Calculated properties

1. Sb2SiO5 (Cmc21): EV93 mean electronic relative permittivity 4.548, long-wavelength refractive index (mean over directions) 2.133
2. Zn2GeO4 (Imma): r2SCAN+D3(BJ) mean electronic relative permittivity 4.082, long-wavelength refractive index (mean over directions) 2.021; vs observed: Zn2GeO4 (hexagonal, R-3): refractive index = 1.769 (at 589 nm, in the basal plane)
3. Mg3NBi (Pm-3m): PBEsol (remark: doubtful) mean electronic relative permittivity 14.98, mean lattice thermal conductivity at 300 K 6.344 W/(m K), mean lattice thermal conductivity at 300 K with a single isotope of each element 6.469 W/(m K), long-wavelength refractive index (mean over directions) 3.870
4. K2PI5 (I4mm): r2SCAN+D3(BJ) mean electronic relative permittivity 4.483, long-wavelength refractive index (mean over directions) 2.117, birefringence (extraordinary less ordinary index) -0.331
5. Cd3Mg2Se2Te3 (Imm2), at 8 GPa: r2SCAN+D4 mean electronic relative permittivity 6.024, long-wavelength refractive index (mean over directions) 2.454
6. TiGeN2O (Cc): AM05 mean electronic relative permittivity 4.879, long-wavelength refractive index (mean over directions) 2.209
7. CdBeSeTe (Pmm2): r2SCAN+D3(BJ)-ATM mean electronic relative permittivity 6.817, long-wavelength refractive index (mean over directions) 2.611
8. barium strontium telluride (BaSrTe2) (P4/mmm): LDA mean electronic relative permittivity 6.138, long-wavelength refractive index (mean over directions) 2.478, birefringence (extraordinary less ordinary index) -0.002
9. K2MgGeSe4 (I-42m), +3.6% biaxial strain in the (110) plane: r2SCAN+D3(BJ) mean electronic relative permittivity 4.571, long-wavelength refractive index (mean over directions) 2.138
10. CdZn3STe3 (R3m): PBEsol (remark: doubtful) mean electronic relative permittivity 8.823, long-wavelength refractive index (mean over directions) 2.970
11. Cs2K2ZnP2 (R-3m), +1.5% biaxial strain in the (11-20) plane, other dimensions held: PBEsol (remark: doubtful) mean electronic relative permittivity 5.038, long-wavelength refractive index (mean over directions) 2.245
12. strontium lanthanum niobium oxide (Sr2LaNbO6) (C2/m): r²SCAN mean electronic relative permittivity 4.292, long-wavelength refractive index (mean over directions) 2.072
13. cesium rubidium palladium telluride (CsRb3Pd2Te4) (C2): PBEsol (remark: doubtful) mean electronic relative permittivity 7.575, long-wavelength refractive index (mean over directions) 2.752
14. Al4S4TeSe (Imm2): LDA mean electronic relative permittivity 5.591, long-wavelength refractive index (mean over directions) 2.365
15. K2NaOCl (P4/mbm): LDA (remark: doubtful) mean electronic relative permittivity 2.931, long-wavelength refractive index (mean over directions) 1.712
16. Na2SeS (P63mc): PBEsol (remark: doubtful) mean electronic relative permittivity 5.299, long-wavelength refractive index (mean over directions) 2.302
17. Ca3Ba3SeS5 (Cm): r2SCAN+D4 mean electronic relative permittivity 4.649, long-wavelength refractive index (mean over directions) 2.156
18. sodium lithium thallium bromide (NaLi2Tl2Br5) (Cm): r²SCAN mean electronic relative permittivity 3.611, long-wavelength refractive index (mean over directions) 1.900
19. BeCdSSe (Pmn21): HLE16 mean electronic relative permittivity 4.790, long-wavelength refractive index (mean over directions) 2.188
20. CaTlInBr2Cl2 (Cm): PBEsol mean electronic relative permittivity 4.138, long-wavelength refractive index (mean over directions) 2.034
21. Ba2K2AsP (P-4m2): r²SCAN mean electronic relative permittivity 5.495, long-wavelength refractive index (mean over directions) 2.344
22. GeS2 (Fdd2): PBEsol mean electronic relative permittivity 4.749, long-wavelength refractive index (mean over directions) 2.179; vs observed: refractive index = 2.25 (orthorhombic, single crystal, least principal value, yellow light)
23. AgZrPO5 (C2/c): HLE16 mean electronic relative permittivity 3.393, long-wavelength refractive index (mean over directions) 1.842
24. Sb2OSe2 (Cmc21): r2SCAN+D3(BJ)-ATM (remark: doubtful) mean electronic relative permittivity 15.10, long-wavelength refractive index (mean over directions) 3.886
25. Cd2In3AlO8 (R-3m): PBEsol (remark: doubtful) mean electronic relative permittivity 4.762, mean lattice thermal conductivity at 300 K 12.30 W/(m K), lattice thermal conductivity across the c axis at 300 K 12.69 W/(m K), lattice thermal conductivity along the c axis at 300 K 11.53 W/(m K), mean lattice thermal conductivity at 300 K with a single isotope of each element 12.42 W/(m K), long-wavelength refractive index (mean over directions) 2.182
26. zinc hafnium oxide (ZnHfO3) (R3c): r2SCAN+D3(BJ)-ATM mean electronic relative permittivity 4.380, long-wavelength refractive index (mean over directions) 2.093, birefringence (extraordinary less ordinary index) -0.032
27. magnesium zinc telluride (MgZn3Te4) (Amm2): PBEsol (remark: doubtful) mean electronic relative permittivity 8.165, long-wavelength refractive index (mean over directions) 2.857
28. PbS2 (Pnnm): PBEsol (remark: doubtful) mean electronic relative permittivity 11.41, long-wavelength refractive index (mean over directions) 3.379
29. indium aluminum phosphide (InAl2P3) (Cc): PBEsol mean electronic relative permittivity 9.109, long-wavelength refractive index (mean over directions) 3.018
30. HfSeH2 (R3m): PBEsol (remark: doubtful) mean electronic relative permittivity 20.81, long-wavelength refractive index (mean over directions) 4.562
31. cadmium zinc sulfide (CdZn2S3) (Cc): PBEsol mean electronic relative permittivity 6.221, long-wavelength refractive index (mean over directions) 2.494
32. Ga2STe2 (Imm2): LDA mean electronic relative permittivity 9.017, long-wavelength refractive index (mean over directions) 3.003